Simulation summary

| Crystal | Symmetry | System | Functional | B binding energy (one added atom) [eV] | Effective volume of one added boron atom [Å3] | B-induced change in net cell magnetic moment (one atom added) [Bohr magnetons] |
|---|---|---|---|---|---|---|
| cubic Pd₉Rh₃Y₄ | Pm3̄m | boron interstitial | r²SCAN | 3.23 | 4.5 | 3.85 |
| tetragonal Pt₇Rh₂Sc₃ | P4/mmm | boron interstitial | r²SCAN | 1.78 | 8.8 | 0.00 |